r²SCAN run on Cu2Al2Se3S [C2], at 300 K finished: cubic anharmonicity of the forces at classical thermal amplitudes as a percentage of the harmonic term = 20, percent of heat-carrying phonon scattering due to four-phonon processes = 13, wave-like tunneling share of κ_L in percent = 2
r2SCAN+U and HSE06 run on BiNi2FeO6 [R3] finished: high-frequency dielectric constant ε_∞ = 5.78, ε_ion = 8.90, index of refraction = 2.41, birefringence Δn = 0.052, optical reflectivity at photon energies below E_g = 0.170, high-frequency polarizability α_∞ = 16.1 Å³ per formula unit
r2SCAN+U run on Ba2MnNbO6 [I4/mmm], at a temperature of 600 K finished: lattice thermal conductivity κ_L in the a direction = 3.7 W m⁻¹ K⁻¹, phonon thermal conductivity along b = 3.7 W m⁻¹ K⁻¹, c-axis phonon thermal conductivity k_ph = 2.5 W m⁻¹ K⁻¹
r2SCAN + SOC run on C6H3Li2N3O7 [P21], holes (remark: The holes are so heavy that they may hop rather than move in bands, which the calculation assumes) finished: highest power factor normalised by the relaxation time at room temperature = 6.9 ×10¹⁰ W/(m K² s), highest power factor normalised by the relaxation time at 600 K = 7.1 ×10¹⁰ W/(m K² s), highest power factor normalised by the relaxation time at 900 K = 6.1 ×10¹⁰ W/(m K² s)
r²SCAN run on low-temperature argyrodite Li6AsS5I (remark: signs depend on the cell's orientation) finished: electronic EO coefficient r33^el = 0.23 pm/V, electronic EO coefficient r13^el = -0.19 pm/V, electronic EO coefficient r21^el = 0.33 pm/V, electronic EO coefficient r11^el = 0.29 pm/V, electronic EO coefficient r51^el = -0.19 pm/V, electronic EO coefficient r62^el = 0.33 pm/V
r2SCAN+rVV10 and r2SCAN run on bulk Janus 2H-MoSeS finished: average longitudinal optical (LO) phonon energy = 34 meV
r²SCAN run on La2HfO5 [Pnma] finished: strongest IR peak position = 283 cm-1, intensity of the strongest IR band = 1586 km/mol, sum of infrared (IR) band intensities = 8042 km/mol, highest polar LO phonon frequency = 659 cm-1
HSE06 + SOC run on Bi2In2Se5 [P-3m1], electron carriers finished: thermopower S with 1e+18 carriers/cm³ at 900 K = 8 μV/K, thermopower S with 1e+19 carriers/cm³ at 900 K = 8 μV/K, thermopower S with 1e+20 carriers/cm³ at 900 K = 5 μV/K, thermopower S with 1e+21 carriers/cm³ at 900 K = -29 μV/K